Calculated properties

rock salt CdO, partner: SrTiO3(001); PBEsol with HSE06's edges; n-type Schottky barrier height on SrTiO3(001) (PBEsol with HSE06 band edges): 2.33 eV; hole Schottky barrier Φ_Bp at the interface with SrTiO3(001) from PBEsol using HSE06 band edges: 1.03 eV